InGa3N4 (P-43m) by r2SCAN + spin-orbit coupling → Seebeck coefficient α at 900 K without doping -525 μV K⁻¹
Bi<sub>3</sub>InO<sub>7</sub> (#20) by HSE06 + spin-orbit coupling → undoped thermopower at 300 K with ∇T along a -504 μV K⁻¹, undoped thermopower at 600 K with ∇T along a -203 μV K⁻¹, undoped thermopower at 900 K with ∇T along a -117 μV K⁻¹, intrinsic S<sub>bb</sub>(300 K) -33 μV K⁻¹, intrinsic S<sub>bb</sub>(600 K) -137 μV K⁻¹, intrinsic S<sub>bb</sub>(900 K) -128 μV K⁻¹
Ga<sub>2</sub>GeS (#122) by HSE06 + spin-orbit coupling → Seebeck coefficient α at 900 K without doping -646 μV K⁻¹
chalcopyrite MgP<sub>2</sub>Sn by r2SCAN + spin-orbit coupling → Seebeck coefficient α at 900 K without doping -336 μV K⁻¹
monoclinic Cu<sub>2</sub>S<sub>3</sub>Si by r2SCAN + spin-orbit coupling → Seebeck coefficient α (undoped, direction of maximum σ, T = 900 K) -317 μV K⁻¹, 900 K undoped thermopower along the axis of second-highest σ -424 μV K⁻¹, 900 K undoped thermopower along the axis of third-highest σ -266 μV K⁻¹
Ag<sub>2</sub>CdGeTe<sub>4</sub> (#82) by r2SCAN + spin-orbit coupling (remark: The undoped crystal's own electrons and holes change the coefficient by 10 μV/K or more up to 10¹⁸ per cm³ at 300 K, up to 10¹⁹ at 600 K and up to 10²⁰ at 900 K, and the second set's often at heavier doping and lower temperature too. Those values, of which some even have their sign reversed, hang on the gap, and on giving electrons and holes the same relaxation time. r2SCAN usually makes a gap too narrow. HSE06 gives these bands a gap of 0.61 eV) → undoped thermopower at 300 K with ∇T along a -263 μV K⁻¹, undoped thermopower at 600 K with ∇T along a -143 μV K⁻¹, undoped thermopower at 900 K with ∇T along a -89 μV K⁻¹, intrinsic Seebeck coefficient along the c axis at 300 K -242 μV K⁻¹, intrinsic Seebeck coefficient along the c axis at 600 K -103 μV K⁻¹, intrinsic Seebeck coefficient along the c axis at 900 K -5 μV K⁻¹
AlLaTe<sub>2</sub> (#6) by HSE06 + spin-orbit coupling → Seebeck coefficient α (undoped, direction of maximum σ, T = 300 K) 688 μV K⁻¹, Seebeck coefficient α (undoped, direction of maximum σ, T = 600 K) 387 μV K⁻¹, Seebeck coefficient α (undoped, direction of maximum σ, T = 900 K) 275 μV K⁻¹, 300 K undoped thermopower along the axis of second-highest σ -134 μV K⁻¹, 600 K undoped thermopower along the axis of second-highest σ -164 μV K⁻¹, 900 K undoped thermopower along the axis of second-highest σ -164 μV K⁻¹
SrErCuS3 (Cmcm) by r2SCAN + spin-orbit coupling → undoped thermopower at 900 K with ∇T along a -455 μV K⁻¹, intrinsic S<sub>bb</sub>(900 K) -584 μV K⁻¹, intrinsic Seebeck coefficient along the c axis at 900 K -205 μV K⁻¹
Cu<sub>2</sub>GeMgSe<sub>4</sub> (#121) by HSE06 + spin-orbit coupling → Seebeck coefficient α at 600 K without doping -612 μV K⁻¹, Seebeck coefficient α at 900 K without doping -362 μV K⁻¹
Hg<sub>2</sub>MgSe<sub>3</sub> (#44) by r2SCAN + spin-orbit coupling (remark: The undoped crystal's own electrons and holes change the coefficient by 10 μV/K or more up to 10¹⁸ per cm³ at 600 K and up to 10¹⁹ at 900 K, and the second set's often at heavier doping and lower temperature too. Those values, of which some even have their sign reversed, hang on the gap, and on giving electrons and holes the same relaxation time. r2SCAN usually makes a gap too narrow. HSE06 gives these bands a gap of 0.88 eV) → undoped thermopower at 300 K with ∇T along a -504 μV K⁻¹, undoped thermopower at 600 K with ∇T along a -261 μV K⁻¹, undoped thermopower at 900 K with ∇T along a -169 μV K⁻¹, intrinsic S<sub>bb</sub>(300 K) -721 μV K⁻¹, intrinsic S<sub>bb</sub>(600 K) -352 μV K⁻¹, intrinsic S<sub>bb</sub>(900 K) -233 μV K⁻¹
AgAs<sub>2</sub>Ga<sub>3</sub>Se<sub>2</sub> (#115) by r2SCAN + spin-orbit coupling (remark: The undoped crystal's own electrons and holes change the coefficient by 10 μV/K or more up to 10¹⁸ per cm³ at 600 K and up to 10¹⁹ at 900 K, and the second set's often at heavier doping and lower temperature too. Those values, of which some even have their sign reversed, hang on the gap, and on giving electrons and holes the same relaxation time. r2SCAN usually makes a gap too narrow. HSE06 gives these bands a gap of 0.87 eV) → undoped thermopower at 300 K with ∇T along a -534 μV K⁻¹, undoped thermopower at 600 K with ∇T along a -265 μV K⁻¹, undoped thermopower at 900 K with ∇T along a -173 μV K⁻¹, intrinsic Seebeck coefficient along the c axis at 300 K -535 μV K⁻¹, intrinsic Seebeck coefficient along the c axis at 600 K -295 μV K⁻¹, intrinsic Seebeck coefficient along the c axis at 900 K -224 μV K⁻¹
Ag<sub>2</sub>GeMgSe<sub>4</sub> (#82) by HSE06 + spin-orbit coupling → Seebeck coefficient α at 900 K without doping -666 μV K⁻¹
BaAs2 (Pc) by r2SCAN + spin-orbit coupling (remark: The undoped crystal's own electrons and holes change the coefficient by 10 μV/K or more up to 10¹⁹ per cm³ at 600 K and up to 10²⁰ at 900 K, and the second set's often at heavier doping and lower temperature too. Those values, of which some even have their sign reversed, hang on the gap, and on giving electrons and holes the same relaxation time. r2SCAN usually makes a gap too narrow. HSE06 gives these bands a gap of 0.82 eV) → 300 K undoped thermopower along the axis of third-highest σ -430 μV K⁻¹, 600 K undoped thermopower along the axis of third-highest σ -218 μV K⁻¹, 900 K undoped thermopower along the axis of third-highest σ -123 μV K⁻¹
La2Ni5C3 (P4/mbm) by r2SCAN + spin-orbit coupling (remark: The undoped crystal's own electrons and holes change the coefficient by 10 μV/K or more up to 10²¹ per cm³ at 300 K, up to 10²¹ at 600 K and up to 10²¹ at 900 K, and the second set's often at heavier doping and lower temperature too. Those values hang on the overlap, and on giving electrons and holes the same relaxation time. r2SCAN can close a real gap) → undoped thermopower at 300 K with ∇T along a 56 μV K⁻¹, undoped thermopower at 600 K with ∇T along a 57 μV K⁻¹, undoped thermopower at 900 K with ∇T along a 38 μV K⁻¹, intrinsic Seebeck coefficient along the c axis at 300 K 23 μV K⁻¹, intrinsic Seebeck coefficient along the c axis at 600 K 0 μV K⁻¹, intrinsic Seebeck coefficient along the c axis at 900 K -17 μV K⁻¹
Al<sub>2</sub>C<sub>2</sub>Ca (#164) by HSE06 + spin-orbit coupling → undoped thermopower at 900 K with ∇T along a -537 μV K⁻¹, intrinsic Seebeck coefficient along the c axis at 900 K 357 μV K⁻¹
GeIn<sub>2</sub>N<sub>4</sub>Zn (#121) by HSE06 + spin-orbit coupling → Seebeck coefficient α at 900 K without doping -623 μV K⁻¹
Pt<sub>2</sub>Se<sub>3</sub>Tl (#164) by HSE06 + spin-orbit coupling → Seebeck coefficient α at 600 K without doping 29 μV K⁻¹, Seebeck coefficient α at 900 K without doping 32 μV K⁻¹
CuIn<sub>3</sub>P<sub>2</sub>Te<sub>2</sub> (#115) by HSE06 + spin-orbit coupling → Seebeck coefficient α at 600 K without doping -404 μV K⁻¹, Seebeck coefficient α at 900 K without doping -286 μV K⁻¹
lead disulfide (#140) by HSE06 + spin-orbit coupling → undoped thermopower at 300 K with ∇T along a -87 μV K⁻¹, undoped thermopower at 600 K with ∇T along a -76 μV K⁻¹, undoped thermopower at 900 K with ∇T along a -67 μV K⁻¹, intrinsic Seebeck coefficient along the c axis at 300 K 63 μV K⁻¹, intrinsic Seebeck coefficient along the c axis at 600 K 27 μV K⁻¹, intrinsic Seebeck coefficient along the c axis at 900 K 12 μV K⁻¹